cubic Ta (Im-3m, no. 229), free-standing [110] nanowire (d = 1.09 nm), 24 atoms per repeat, 300 K, current along the wire | PBEsol + non-self-consistent spin-orbit coupling on rescaled r²SCAN geometries (remark: not checked against measurements; functionals differ widely on its moments) | ballistic conductance (Fermi level shifted by -0.2 eV) 6.98 G₀ | ballistic conductance (Fermi level shifted by -0.1 eV) 9.01 G₀ | ballistic conductance (Fermi level shifted by +0.1 eV) 8.63 G₀ | ballistic conductance (Fermi level shifted by +0.2 eV) 6.95 G₀
gas-phase dissociative electron attachment e⁻ + LaH(OMe)2 → La(OMe)2 + H⁻ | ωB97M-V//ωB97X-D3(BJ) (remark: not checked against measurements) | thermochemical threshold energy at 0 K 2.13 eV